Simulation summary

r2SCAN gives an O atom (bonded to 3 In and 1 Ga; 3.13 Å from the defect) at interstitial H (charge +1; as a hydroxyl; nearest metals In at 2.5 Å, In at 2.5 Å, In at 2.6 Å, In at 2.9 Å and Ga at 3.0 Å) in amorphous In-Ga oxide (In:Ga = 2:1) (remark: not checked against measurements; a learned potential made the glass; without the cell's charged background, about 0.2 eV higher per unit of positive charge; with the core hole its sign may differ) an initial-state chemical shift of the O 1s binding energy from its mean in the defect-free film of -0.21 eV and a change in the atom's initial-state O 1s binding energy on introducing the defect of 0.16 eV.
RPBE + transition-state theory with r²SCAN vibrations gives W_ad on Si/W-terminated C11b-WSi2(103) (ideal cut) (remark: the same calculation in r2SCAN missed its lab check on pure metals' adatoms; its lowest form is W on Si's site plus Si adatom; a lower path may exist; may not be converged with the cell's size; this ideal face wouldn't be stable in equilibrium) a log10 D of the defect itself, not weighted by its concentration, in cm²/s at 300 °C across [010] of -15.4, a log₁₀ δD (surface mass transport, cm³/s, 100 °C, across [010], stoichiometric) of -50.6, a log₁₀ δD (surface mass transport, cm³/s, 300 °C, across [010], stoichiometric) of -35.7 and a log₁₀ δD (surface mass transport, cm³/s, 400 °C, across [010], stoichiometric) of -31.6.
r2SCAN gives an O atom (bonded to 2 Ga and 1 Zn; 3.06 Å from the defect) at an O vacancy (charge +2; the missing O was bonded to 2 Ga and 1 Zn; nearest metals Ga at 2.1 Å, Ga at 2.5 Å, Zn at 2.6 Å, Ga at 2.9 Å and Ga at 3.3 Å) in amorphous Ga-Zn oxide (Ga:Zn = 5:1) (remark: not checked against measurements; a learned potential made the glass; includes a lasting rearrangement of the glass; without the cell's charged background, about 0.2 eV higher per unit of positive charge; with the core hole its sign may differ) an initial-state chemical shift of the O 1s binding energy from its mean in the defect-free film of 0.35 eV and a change in the atom's initial-state O 1s binding energy on introducing the defect of 0.24 eV.
RPBE//r²SCAN+rVV10 gives the reaction TiCl4 → TiCl3* + Cl* (dissociative adsorption) on bare Re(0001) (1.05 nm² cell) (remark: r2SCAN+rVV10 missed its lab check on barriers; a higher saddle may lie on the way; other bonds change too; the saddle covers only a later part of the step) an activation barrier from the adsorbed state of 0.41 eV and an apparent activation energy (TS relative to the separated reactants) of -0.36 eV.
B3LYP-D4/C-PCM gives the transition state in the aqueous cleavage of the Sc-O bond of Sc(OH)2(H2O)-OSc(OH)2(H2O) (a cluster model of Sc2O3) by water (3 further explicit waters, in pure water, hydrolysis; at this point: Sc-O breaks) a r(Sc–O_leaving) of 3.119 Å and a magnitude of the imaginary wavenumber of 52 cm⁻¹.
PW6B95-D3(BJ)//ωB97X-D3(BJ) predicts that the exchange reaction MoH3Cl(g) + AlH3(g) → MoH4(g) + AlH2Cl(g) (remark: not checked against measurements) has a heat of reaction ΔH at 298 K of -2.8 kJ/mol.
r²SCAN+rVV10//rev-vdW-DF2 gives the reaction WCl6(g) + 2 (CH3)2NNH2(g) → W(s) + 2 CH3NCH2(g) + N2(g) + 6 HCl(g) (remark: this method missed its lab check, putting depositions too far uphill) a ΔEel for the reaction of 2.62 eV, a free energy of reaction, ΔGr, at 200 °C and a partial pressure of 1 bar for each gas of -2.43 eV, a free energy of reaction, ΔGr, at 300 °C and a partial pressure of 1 bar for each gas of -3.31 eV and a free energy of reaction, ΔGr, at 400 °C and a partial pressure of 1 bar for each gas of -4.19 eV.
r²SCAN molecular dynamics gives the recoil ejection of H from the surface of H-passivated Si(111) (one H per top-layer Si) (kick 50° from the outward normal at a random open azimuth to the H atom, which has 1 H-Si bond to the surface and is outermost, 1.15 nm² cell at 0 K, one trajectory after a recoil of 4.932 eV) a restoring force on the hydrogen atom at t = 3.13 fs of 2.50 eV/Å, a restoring force on the hydrogen atom at t = 8.26 fs of 0.44 eV/Å, a restoring force on the hydrogen atom at t = 16.69 fs of 0.10 eV/Å, a restoring force on the hydrogen atom at t = 27.03 fs of 0.04 eV/Å, a restoring force on the hydrogen atom at t = 38.65 fs of 0.02 eV/Å and a restoring force on the hydrogen atom at t = 50.87 fs of 0.01 eV/Å.
HISS predicts that S on N's site with added H near the interface of Al2O3 on GaN(0001) (4.1 Å into the GaN from interface 1, the Ga face, (0001), of GaN against Al2O3) (remark: one site in one model; one charge is only metastable; its depth differs with its charge; the same calculation in HSE06 missed its lab check) has a thermodynamic charge-state transition energy (+2/+1) from the valence band top of GaN of 4.60 eV.
transition-state theory on rev-vdW-DF2//r²SCAN+rVV10 gives the etch step (*Si)GeCl3 + *Si-Cl → *Si-*Si + GeCl4(g), where the two that stay were already bonded before the step (GeCl4 leaving, with a neighbour's Cl; once the site has reacted with 2 HCl) on Si0.5Ge0.5(100)-(2×1):Cl (one Cl per dimer atom) (at the Ge that starts bonded to Cl at 2.15, Cl at 2.15, Cl at 2.15 and Si at 2.43 Å, whose 2.43 Å bond breaks, 1.22 nm² cell) (remark: r2SCAN+rVV10 missed its lab check on barriers; includes the strain of a crowded layer; one random arrangement of the alloy) a log₁₀[k(25 °C)/s⁻¹] for the barrier-crossing step of -12.5, a log₁₀[k(250 °C)/s⁻¹] for the barrier-crossing step of -1.1 and a log₁₀[k(600 °C)/s⁻¹] for the barrier-crossing step of 5.0.
r²SCAN+rVV10//rev-vdW-DF2 gives the reaction SiFI2* → SiI2* + F* on Co/Si-terminated CoSi2(110) (remark: not checked against measurements; an adsorbate has partly split) an energy change of the surface reaction, each species adsorbed on its own of 0.36 eV.
ωB97X-D3(BJ) gives the gas-phase ligand exchange Mo(N(CH3)2)4 + Si2H6 → MoH(N(CH3)2)3 + CH3N(CH3)SiH2SiH3 a Δ‡S at 298 K and 1 bar (singlet PES, referenced to separated reactants) of -193.6 J/(mol K) and a zero-point vibrational energy contribution to the enthalpy of activation from separated reactants along the singlet path of 14.1 kJ/mol.
r2SCAN predicts that In on Ta's site in TaN (P-6m2) (remark: not checked against measurements) has an In impurity formation energy, referenced to bulk In and bulk Ta of 5.32 eV.
rev-vdW-DF2 on r²SCAN+rVV10 geometries gives the reaction Si-O + HCl → Si-Cl + H-O of one molecule with one Si-O bond in regular-density glassy SiO2 (structure created by bond switching) (at one 1.62 Å bond picked for a low transition state, with the attacked Si bonded to 4 O, and the leaving O to 2 Si at an angle of 122° to the bond) (remark: the same calculation in r2SCAN+rVV10 missed its lab check on reaction energies; the glass is a bond-switching model; the attacked bond doesn't fully break) a net reaction energy E_rxn (reference: molecule in vacuum and empty glass matrix, negative values favorable) of 0.17 eV.
r²SCAN ΔSCF predicts that amorphous In-Ga oxide (In:Ga = 1:1) (defect-free, quenched sample 5) (remark: such values missed their lab check; a learned potential made the glass) has a change in mean BE(O 1s) − mean BE(In 3d) vs. crystalline In2O3 of 0.12 eV and a Δ(ΔBE) vs. crystalline β-Ga2O3 (mean O 1s BE minus mean Ga 2p BE) of -0.45 eV.
r²SCAN+rVV10 predicts that the reaction In-O + HBr → In-Br + H-O of one molecule with one In-O bond in amorphous InGaZnO4 (at one 2.2 Å bond picked as typical, with the attacked In bonded to 5 O, and the leaving O to 2 Zn and 2 In at angles of 103°, 104° and 105° to the bond, before the molecule comes) (remark: a learned potential made the glass) has a Bader charge on the attacked In atom of 1.90 e and a net Bader charge on the departing O of -1.26 e.
PBE0-D3(BJ)//ωB97X-D3(BJ) predicts that the gas-phase dissociative electron attachment e⁻ + GeF(hmds) → GeF + hmds⁻ (hmds: bis(trimethylsilyl)amido) (remark: not checked against measurements) has a thermochemical threshold at 0 K of 1.51 eV.
LAK on r²SCAN geometries predicts that a Zn atom (neighbours O at 1.94, 1.96, 2.05 and 2.14 Å; nearest metal Ga at 2.89 Å; 5.11 Å from the defect) at an O vacancy with one H 2.9 Å away (charge 0; as H on metal; the missing O was bonded to 1 Ga and 3 Zn; the metals nearest to the vacant site are Zn at 1.7 Å, Zn at 1.9 Å, Ga at 3.4 Å, Zn at 3.4 Å and Ga at 3.6 Å) in amorphous ternary oxide containing gallium and zinc in a mole ratio of 1 to 2 (remark: not checked against measurements; a learned potential made the glass; the isotropic part lacks core polarization; this form is never the stable one in HSE06) has an isotropic value of the ⁶⁷Zn hyperfine A tensor of 7.4 MHz, a principal ⁶⁷Zn HFCC (smallest in magnitude) of 7.1 MHz, a ⁶⁷Zn hyperfine tensor eigenvalue of second-largest magnitude of 7.2 MHz and a ⁶⁷Zn HFC tensor principal value of greatest magnitude of 7.9 MHz.
r2SCAN predicts that W on Ga's site with added H near the interface of amorphous SiO2 on β-Ga2O3(-201) (2.6 Å into the β-Ga2O3 from interface 1) (remark: one site in one model; not checked against measurements) has an Eb(H) at constant q = +3 (vs. free H atom, Eb > 0 means bound) of 2.91 eV, an Eb(H) at constant q = +2 (vs. free H atom, Eb > 0 means bound) of 2.01 eV, a binding energy (positive if bound) relative to a free H atom (Fermi level at the VBM of β-Ga2O3) of 3.62 eV and a binding energy (positive if bound) relative to a free H atom (Fermi level at mid-gap of β-Ga2O3) of 2.44 eV.
HSE06 gives an O vacancy holding one H in amorphous In-Mg oxide (In:Mg = 5:1) (remark: a learned potential made the glass; not checked against measurements) a std. dev. over sites of the lowest single-hop barrier, H from metal to hydroxyl, charge +1 of 0.12 eV.
HSE06 predicts that Ir on Al's site in α-Al2O3 (R-3c) (charge -2, spin 1, about C3 symmetry, nucleus: Ir with 6 O at 2.13 to 2.32 Å, part of the defect and with the most spin) (remark: transition-metal guests' couplings missed their lab check; this charge is never the stable one; much of the isotropic part may be the PAW potential's error; the PAW potential made test molecules' isotropic parts too large; the orbital term is left out, and may be large; the isotropic part lacks core polarization; in a test radical the isotropic part was over 25% off the all-electron value) has a principal value of A(¹⁹³Ir) with the smallest absolute value of -134 MHz, a principal ¹⁹³Ir hyperfine coupling constant (second largest in magnitude) of -134 MHz and an iridium-193 hyperfine tensor eigenvalue with the largest absolute value of -142 MHz.
PBEsol ΔSCF on HSE06 geometries predicts that a Hf atom (bonded to 7 O at 2.07 to 2.30 Å; 4.0 Å into the amorphous HfO2 from the SiO2/HfO2 interface nearest the channel's upper face) in a stack of HfO2/SiO2 on Si0.75Ge0.25(001) strained to Si (remark: atoms' shifts narrowly missed their lab check; one small model of the interface; the alloy is an ordered stand-in; a final state kept from drawing electrons into an empty level; the frozen core made Hf's shifts 21% too large in test molecules) has a ΔBE(Hf 4f) vs. the amorphous HfO2 interior mean of 0.06 eV, a Hf 4f binding-energy shift in the initial-state approximation, referenced to the mean line inside the amorphous HfO2 layer of 0.07 eV and a final-state (relaxation) component of the Hf 4f chemical shift referenced to the mean peak position inside the amorphous HfO2 of -0.01 eV.
HSE06 gives the Cu–La complex (Cu_i–La_Hf) in m-HfO2 (net spin 1 μB at charge +1 and 0 μB at charge 0) (remark: the host also self-traps holes; such energies were too low in their lab check) a vertical transition energy for radiative hole capture, initial charge state 0 of 0.84 eV and an optical ionization energy (vertical) for hole detrapping from charge +1 of 4.10 eV.
rev-vdW-DF2 gives the CH2CH(CH2)NC(CH2)NC(CH2)CH2 adsorbate on a Ni/Si-terminated NiSi(010) slab (bulk axes b < a < c) (remark: this method missed its lab check) a formation energy E_f with respect to gaseous CH4, NH3 and H2 of 6.22 eV.
r2SCAN predicts that a single interstitial Na atom in a-Ti35Al15N50 (relaxed from the largest voids, mean over sites) (remark: a learned potential made the glass) has a Bader effective charge of Na at its stable site, positive for electron loss of 0.81 e, a Bader volume of Na at its equilibrium site of 7.2 Å^3, a μ(Na) at the equilibrium site of 0 μB and a distance from Na to its nearest neighbor at rest of 2.26 Å.
BEEF-vdW on rev-vdW-DF2 geometries gives an ordered monolayer of the carboxylic acid C7H6O2 (R-COOH → RCOO* + H*, R = phenyl, H* on a surface anion) on clean β-Ga2O3(010) slab (1.46 molecules per nm², 1 per cell) (remark: not checked against measurements; the uncoated surface has a lower, rebuilt form) a grafting energy per molecule from the vapour onto the ungrafted surface (favourable when negative) of -2.86 eV.
HSE06 on r²SCAN geometries gives an O atom (bonded to 3 Ga; 3.49 Å from the defect) at an O vacancy (charge +2; the missing O was bonded to 2 Ga; nearest metals Ga at 1.9 Å, Ga at 2.7 Å, Ga at 2.8 Å, In at 2.8 Å and Ga at 3.1 Å) in amorphous In-Ga oxide (In:Ga = 1:2) (remark: such values missed their lab check; a learned potential made the glass) a ¹⁷O quadrupolar coupling constant C_Q of 4.10 MHz.
RPBE//rev-vdW-DF2 gives O2 adsorbed on Ru(0001) precovered with 5.9 CH3 per nm² (1.02 nm² cell) (remark: the same calculation in rev-vdW-DF2 missed its lab check on clean surfaces; an adsorbed state may be short-lived) an energy of adsorption (negative = exothermic) of -1.59 eV.
PBEsol on r²SCAN+rVV10 geometries gives an unsupported 6-cation-layer Hf0.5Zr0.5O2 (111) slab cleaved from the monoclinic P21/c phase (Hf and Zr in alternate planes, bare, doped with 1 Ge for Hf per 49 Å² cell, dopants in the outermost cation layer) (remark: not checked against measurements; includes a lasting rearrangement of the host) a Ge solution energy with rutile GeO2 as reactant and monoclinic HfO2 as product of 0.125 eV per Ge and a change in the vacuum level difference across the slab relative to the undoped slab (surface closer to the dopants minus surface farther away) of 0.37 eV.
r2SCAN gives interstitial O (O_i) diffusion in NbSi2 (P6222, hexagonal) (remark: not checked against measurements; reaching this path from the most stable site may cost more) a migration energy Em within the (001) plane excluding ZPE of 0.55 eV and an energy barrier to diffusion parallel to the (001) plane including zero-point vibrational energy of 0.53 eV.
G0W0@ωB97X-D3(BJ)//ωB97X-D3(BJ) predicts that gaseous ReO2Me (name: methyldioxorhenium) (remark: not checked against measurements) has an electron binding energy of occupied level 1, numbered downward from the highest with degenerate levels taken together of 9.0 eV, an electron binding energy of occupied level 2, numbered downward from the highest with degenerate levels taken together of 11.7 eV, an electron binding energy of occupied level 3, numbered downward from the highest with degenerate levels taken together of 11.9 eV, an electron binding energy of occupied level 4, numbered downward from the highest with degenerate levels taken together of 13.0 eV, an electron binding energy of occupied level 5, numbered downward from the highest with degenerate levels taken together of 13.7 eV and an electron binding energy of occupied level 6, numbered downward from the highest with degenerate levels taken together of 14.0 eV.
r²SCAN+rVV10 predicts that initially bare Al(100), after adsorbing 6.3 N per nm² (1.27 nm² cell) (remark: a rebuilt layer, which a real surface needn't reach) has a ⟨q_Bader⟩ before modification, surface Al sites taking up 1 added N of 0.00 e, a starting mean length of the surviving Al–Al back bonds at surface Al to which 1 added N will be bonded of 2.836 Å and an average backbond length to Al after the modification for surface Al bound to 1 of the added N (intact backbonds only) of 2.887 Å.